First-principles data

| formula | symmetry | method | remark | formation energy [eV per atom] |
|---|---|---|---|---|
| Ga3Al2BAs6 | No. 5 | BEEF-vdW | doubtful: it includes the strain energy of another functional's geometry | -0.25 |